DFT results

Calculations on a surface Sn atom (bonded to 5 O, and to O of the adsorbate; 1.5 Å below the adsorbate-free surface's top heavy atom; one of 2 alike) beside reacted HCOOH (split into CHO2 (on Sn) and H (on O)) on bare rutile SnO2(110) (coverage 0.78 per nm²) with r2SCAN ΔSCF on r2SCAN+rVV10 geometries (remark: its lab check passed, but had no case like this; its calibration, in a metal, may not carry over; other products may be lower) yield a binding energy E_b of the tin 3d5/2 level with respect to the vacuum level of the surface without adsorbates (calibrated to one measured line) of 493.37 eV. Calculations on a Sn atom (bonded to 4 N, and to N of the surface) of intact adsorbed Sn(NMe2)4 on distorted cubic TaN(100) without adsorbates (adsorbate coverage of 0.65 per nm²) with RPBE ΔSCF on r2SCAN+rVV10 geometries (remark: its lab check passed, but had no case like this; the thin slab distorts; the surface is metastable, as it has a lower form; the slab is probably too thin, so it may be 0.4 eV off; its calibration, in a metal, may not carry over; at best metastable, as a reacted form is lower) yield a Sn 3d5/2 BE (vs. E_F, one-point calibration to experiment) of 486.54 eV.